Simulation summary

Crystal & Space group & System & Functional & Remark & Result \\
\hline
θ-Al$_2$O$_3$ & - & (H$_{\mathrm{i}}$–Hf$_{\mathrm{Al}}$) defect complex, charge 0, Cs symmetry, local vibrational mode: the highest of 3 & DFT-r2SCAN & - & fraction of the mode's kinetic energy localized on the defect's H atom 0.97 \\
α-cristobalite SiO$_2$(101) with 4.9 Q³ silanols/nm² & - & surface O atom (bonded to Si, and to Si of the adsorbate; level with the adsorbate-free surface's top heavy atom) beside the adsorbed product of the step O-SiH2I* + O3 → O-SiHI(OOOH)* (earlier: SiH2I2 binds at O-H and loses I as HI), at a coverage of 0.61/nm² & PBEsol ΔSCF on r²SCAN+rVV10 geometries & its lab check passed, but had no case like this; the product may have lower forms & O 1s core ionization energy (relative to the vacuum level of the surface with no adsorbate, calibrated using one experimental peak) 538.25 eV; oxygen 1s core-electron binding energy shift (ΔCEBE) from the same level in the substrate 0.31 eV \\
the product complex of the gas-phase protolysis Nb(N(CH3)2)5 + HCl → Nb(N(CH3)2)4Cl + HN(CH3)2 & - & singlet & ωB97X-D3(BJ) & - & S$_{rel}$ (298 K, 1 bar, separated reactants as zero) -160.7 J/(mol K); net charge of the first reactant fragment from Hirshfeld population analysis 0.21 e \\
amorphous indium zinc oxide with an atomic In:Zn ratio of 1:1 & - & In atom (bonded to 6 O; 3.67 Å from the defect) at an O vacancy holding two H (charge 0; as two H on metals; the missing O was bonded to 3 In and 1 Zn; nearest metals Zn at 1.9 Å, In at 2.1 Å, In at 2.2 Å, In at 2.8 Å and In at 3.0 Å) & HSE06 on r²SCAN geometries & such values missed their lab check, which had only other elements; a learned potential made the glass & ¹¹⁵In quadrupolar coupling constant C_Q -146 MHz \\
gaseous La(vinyl)3 & - & name: trivinyllanthanum & CCSD(T)//ωB97X-D3(BJ) & not checked against measurements & IE_v 8.36 eV; AIE (cation rearranges) 4.74 eV; E(neutral) − E(anion) with both at the neutral equilibrium geometry 0.33 eV; electron affinity E(optimized neutral) − E(optimized anion) 0.49 eV; anion vertical detachment energy 0.61 eV \\
the gas-phase reaction Pt(CO)3(NMe3) → Pt(CO)2(NMe3) + CO & - & - & ωB97M-V//PBE0-D3(BJ) & not checked against measurements & Gibbs free energy of reaction at 298 K and 1 bar 13 kJ/mol; Gibbs free energy of reaction at 500 K and 1 bar -21 kJ/mol \\
bare W(110) & - & surface W atom (bonded to H and 10 W; level with the adsorbate-free surface's top heavy atom) beside intact adsorbed Ta(NMe2)5, coverage 0.88 per nm² & r²SCAN ΔSCF on r²SCAN+rVV10 geometries & its lab check passed, but had no case like this; partly dissociated, with a bond stretched by over 18%; at best metastable, as a reacted form is lower & E$_B$(W 4f7/2) (E$_F$ = 0, calibrated to one experimental line) 31.12 eV; tungsten 4f7/2 core-electron binding energy shift (ΔCEBE) from the same level in the substrate -0.27 eV; W 4f7/2 CLS in the initial-state approximation, relative to the substrate peak -0.11 eV; relaxation contribution to the W 4f7/2 chemical shift with respect to the substrate peak -0.16 eV \\
cubic diamond (C) & - & (O$_{\mathrm{C}}$–B$_{\mathrm{C}}$) defect complex, charge 0, spin 1/2, about Cs symmetry, nucleus: C with 3 C at 1.48 Å, with the most spin & DD-PBE0 on HSE06 geometries & - & ¹³C Fermi contact term a 145 MHz; anisotropic ¹³C HFC A$_{aniso}$ (A∥ = A$_{iso}$ + 2A_aniso) 78.4 MHz; spin density integrated over the atom's Voronoi cell 0.664 electrons \\
single Ti interstitial in silicon-rich amorphous SiN:H with 13% H content & - & Fermi energy at midgap & PBEsol on r²SCAN geometries & not checked against measurements; the glass is a bond-switching model; no lower charge was tried & charge state with the lowest formation energy 0.00 e \\
Ar segregated at the Σ5 (210)[001] symmetric tilt grain boundary in bcc Mo & - & one segregated atom for every 0.89 nm² of boundary & DFT-r2SCAN & not checked against measurements & E$_{seg}$^FS (substitutional site in bulk Mo → most stable site on either fracture surface, negative = bound) -8.77 eV \\
monoclinic Al$_7$BN$_8$ & Cm & Co$_{\mathrm{i}}$, atomically ordered alloy & r²SCAN with HSE06 band edges & a lower state may be missing; such peaks were too low in GaN & luminescence peak if a centre of charge 0 captures a hole radiatively 1.79 eV \\
CuAl2 & I4/mcm & (001) surface, C16 structure, 16.8 Å slab, relaxed in the 1×1 cell, cut between atomic planes 1.20 Å apart, with Cu outermost on one side and Al on the other, on the side cut with Al outermost, for the Cu atom 0.94 Å below the outermost atom & DFT-r2SCAN & - & out-of-plane displacement Δz from the bulk site (positive outward) 0.03 Å; in-plane displacement from the bulk position, smallest of 2 distinct values 0.00 Å; in-plane shift from the bulk-terminated position, upper of its 2 distinct values 0.01 Å; Bader charge (lower of 2 distinct values) -2.55 e; net Bader charge, the higher of its 2 different values -2.49 e; shortest Cu-Al interatomic distance 2.451 Å \\
SiH$_3$Cl(ads) → SiH$_3$(ads) + Cl(ads) on Si-terminated NiSi$_2$(111), CO-precovered at 7.8 nm⁻² & - & surface cell area 1.15 nm² & optB88-vdW//rev-vdW-DF2 & the same calculation in rev-vdW-DF2 missed its lab check on clean surfaces' barriers; the layer has a lower arrangement that the search missed; the surface itself rearranges; counts from the reactant's rearranged layer; the top may be too high, as its layer is in a higher form than the reactant's; the layer is metastable; it binds differently on the clean surface & change in transition-state energy from the clean surface, with both energies relative to the gas 0.55 eV \\
hexagonal Co & P6$_3$/mmc & step along [0001] on the (10-10) surface, vicinal surface: (3$\bar{1}$$\bar{2}$0), unreconstructed, step height: one layer, terrace width: 6.1 Å, terrace termination: short d$_{12}$, edge termination: lowest PBEsol energy, min. CN: 7 (Co) & DFT-PBEsol & such dipoles came out smaller than the few measured ones & step dipole per period along the edge (positive values lower the work function) 0.179 D \\
a bilayer of GaSe-type GaInSe2 (Se-Ga-In-Se from the bottom) on GaSe-type GaInSe2 (Se-In-Ga-Se from the bottom) in AbbA BaaB stacking & - & sites lettered from the bottom, anions in capitals & optB86b-vdW & not checked against measurements & VBM relative to the vacuum level above -5.878 eV; conduction band edge E$_c$ relative to the vacuum level on the upper side -4.819 eV \\
the aqueous cleavage of the Si-N bond of Si(OH)F2-NHSiH3 (a cluster model of silicon nitride) by H2F3⁻ & - & 3 further explicit waters, etchant at 1 mol/L, associative path & r²SCAN-D4/SMD//B3LYP-D4 & this method missed its lab check; no saddle was found, so a constrained structure stands in for it & G$_{rel}$ of the 3rd TS (Si-N bond-breaking step, T = 25 °C, zero at isolated reactants) -15.0 kJ/mol \\
amorphous In-Ga-Zn oxide (In:Ga:Zn = 2:3:1) & - & O atom (bonded to 2 In and 2 Ga; 3.85 Å from the defect) at interstitial H (charge +1; as a hydroxyl; nearest metals Ga at 2.4 Å, Ga at 2.5 Å, In at 2.7 Å, Ga at 2.9 Å and Ga at 3.0 Å) & DFT-r2SCAN & such values missed their lab check; a learned potential made the glass & C_Q(¹⁷O) 1.85 MHz; EFG tensor asymmetry 0.43 \\
InAlP2 & P-4m2 & Sb on In's site & DFT-HSE06 & - & trap level E$_t$ − E$_v$ (+/2+) 0.99 eV; trap depth E$_c$ − E$_t$ (+/2+) 1.27 eV; trap level E$_t$ − E$_v$ (0/+) 1.36 eV; trap depth E$_c$ − E$_t$ (0/+) 0.91 eV; trap level E$_t$ − E$_v$ (-/0) 2.11 eV; trap depth E$_c$ − E$_t$ (-/0) 0.15 eV \\
amorphous Ru48Si12N40 & - & melt-quenched & r²SCAN on PBEsol geometries & some light atoms bonded to each other; not fully relaxed; a learned potential made the glass & estimated proportion of the projected density of states (PDOS) at E$_F$ due to Ru 91 %; estimated proportion of the projected density of states (PDOS) at E$_F$ due to Si 1 %; estimated proportion of the projected density of states (PDOS) at E$_F$ due to N 8 % \\
orthorhombic Ni$_2$Si & Pnma & Zn diffusing by the vacancy mechanism, Ni sublattice, paired with V_Ni, lattice parameters b < a < c & DFT-r2SCAN & - & Q$_{Bader}$(Zn), lowest-energy state 0.36 e; Zn magnetic moment in the lowest-energy configuration 0 Bohr magnetons; defect relaxation volume in the ground state -1.2 Å3; shortest Zn-Si distance in the lowest-energy state 2.47 Å; shortest Zn-Ni distance in the lowest-energy state 2.47 Å \\
wurtzite ZnO & - & (Sn$_{\mathrm{Zn}}$–Al$_{\mathrm{Zn}}$) defect complex, charge +1, Cs symmetry, local vibrational mode: the 4th highest of 7, mostly of atoms other than the defect's Al & DFT-r2SCAN & the structure may be metastable in r2SCAN & fractional contribution to the kinetic energy of the mode from one oxygen atom located 1.79 Å from the defect aluminum 0.36; proportion of the vibrational mode's kinetic energy carried by an O neighbour 1.78 Å away from the Al of the defect (greater share of 2 such neighbours) 0.26; fraction of the mode's kinetic energy on an O atom 1.78 Å from the defect's Al (smaller fraction of 2 such atoms) 0.23; fraction of the mode's kinetic energy localized on the defect's Al atom 0.08; fractional contribution to the kinetic energy of the mode from one oxygen atom located 1.76 Å from the defect aluminum 0.02 \\
SiCl4 adsorbed on Si-terminated C54-TiSi2(111) precovered with 13.2 F per nm² & - & 1.36 nm² cell & optB88-vdW//rev-vdW-DF2 & the same calculation in rev-vdW-DF2 missed its lab check on clean surfaces; the surface itself rearranges; the layer rearranges into a lower form than its reference; the layer has a lower arrangement that the search missed; the search may have missed a lower arrangement of the layer; may include a further rebuilding of the surface; the layer is metastable & adsorption energy E$_{ads}$ (negative = bound) -0.50 eV; change in E$_{ads}$ with respect to the pristine surface (positive = less strongly bound) -0.01 eV \\
β-Si$_3$N$_4$(0001) slab with 6.0 NH$_2$ and 6.0 NH surface sites per nm² & - & reaction N-H* + BEt3 → N-BEt2* + C2H6 (first ligand exchange), 1.50 nm² supercell & r²SCAN+rVV10 & - & energy of the slab's highest occupied state with respect to vacuum prior to reaction -4.24 eV; E$_{LUMO}$ of the slab vs. vacuum (before the step) -0.54 eV; outward dipole moment of the cell at the transition state relative to the unreacted surface -0.30 e Å \\
m-ZrO$_2$ & - & (Mg$_{\mathrm{Zr}}$–C$_{\mathrm{O}}$) defect complex, charge +1, spin 1/2, on the O site with 3 Zr at a mean 2.09 Å, about C1 symmetry, nucleus: Zr with 6 O at 2.02 to 2.33 Å and 1 C at 2.36 Å, 2.36 Å from the atom with the most spin & DFT-HSE06 & this charge is never the stable one; the isotropic part lacks core polarization & b(⁹¹Zr) (axial hf coupling, A∥ = a + 2b) -6.78 MHz \\
OH adsorbed on fluorinated MgO(111), with 13.1 bridging F per nm² & - & coverage 1.09 per nm², intact & r²SCAN+rVV10 & - & adsorbate net charge from Bader analysis -0.01 e; E$_{vac}$(after adsorption) − E$_{vac}$(before adsorption) 0.31 eV; unsigned net spin moment of the adsorbate by Hirshfeld population analysis 0.98 Bohr magnetons \\
cubic GaAs & - & (S$_{\mathrm{As}}$–N$_{\mathrm{As}}$) defect complex, charge 0, spin 1/2, about Cs symmetry, nucleus: Ga with 4 As at 2.45 to 2.47 Å, 4.36 Å from the atom with the most spin, mean of 2 alike & PBEsol on HSE06 geometries & this charge is never the stable one; probably depends on the cell's size; the isotropic part lacks core polarization & Fermi contact term for ⁶⁹Ga 75.0 MHz; Ga-69 dipolar hyperfine constant A$_{dip}$ (A∥ = A$_{iso}$ + 2A_dip) 1.95 MHz \\
water-solvated [Ta(C$_5$H$_8$NO$_4$)(OH)$_4$(H$_2$O)] complex & - & octahedral, singlet, ligand bound by 1 carboxyl O, protonated at amine N; ligand, in any protonation state: L-glutamate & B3LYP-D4/C-PCM with no outer waters & - & maximum harmonic frequency ω$_{max}$ 3837 cm-1 \\
ZnF$_2$(110) & - & ligand transfer F* + GaCl3 → Cl* + GaFCl2, which hands Cl to a top Zn atom (originally bonded to 5 F), 1.65 nm² surface cell & ωB97M-V//r²SCAN+rVV10 & not checked against measurements & adsorption energy E$_{ads}$ prior to reaction, with negative values for exothermic adsorption -2.04 eV; ΔE (separated reactants → separated products) 0.07 eV \\
cubic Y$_2$O$_3$ & Ia$\bar{3}$ & (V$_{\mathrm{O}}$–Hf$_{\mathrm{Y}}$) defect complex, charge +1, on the Y site with 6 O at 2.25 to 2.33 Å, atom: Y with 5 O at 2.22 to 2.32 Å, 2.3 Å from the defect & HSE06 ΔSCF on r²SCAN geometries & such values missed their lab check, which had only other elements & Y 3d core-level shift relative to the same site in the perfect crystal -0.03 eV; Y 3d binding energy minus its site-averaged value in the defect-free lattice -0.06 eV \\
amorphous indium gallium oxide with an atomic In:Ga ratio of 1:1 & - & Ga atom (bonded to 4 O; 3.78 Å from the defect) at interstitial H (charge -1; as H on metal; nearest metals Ga at 1.5 Å, In at 2.3 Å, Ga at 3.2 Å, In at 3.3 Å and Ga at 3.3 Å) & DFT-r2SCAN & such values missed their lab check; a learned potential made the glass; usually not the lowest form at this charge & gallium-71 quadrupolar coupling C_Q -9.6 MHz; EFG tensor asymmetry 0.47 \\
amorphous In-Ga-Zn oxide (In:Ga:Zn = 1:3:2) & - & H atom (of a hydroxyl; nearest O at 1.000 and 1.68 Å; its O has Ga at 1.96 Å (which has 3 O), Zn at 2.01 Å (5 O), Zn at 2.20 Å (4 O)) at an O vacancy holding two H (charge +2; as one H on metal and a hydroxyl; the missing O was bonded to 2 Ga and 2 Zn; nearest metals Zn at 1.5 Å, Ga at 1.9 Å, Zn at 2.2 Å, Ga at 2.3 Å and Ga at 3.3 Å) & DFT-r2SCAN & such values missed their lab check, which had only other elements; a learned potential made the glass & ²H quadrupole coupling constant C_Q 0.196 MHz; EFG tensor asymmetry 0.07 \\
a parallel bilayer of MgBr2 on SnSe2 sliding from AbC AbC to AbC BcA stacking & - & sites lettered from the bottom, anions in capitals, strained to a common lattice & DFT (LDA) & not checked against measurements & max. interlayer shear stress τ$_{max}$ leaving AbC AbC stacking order 263 MPa \\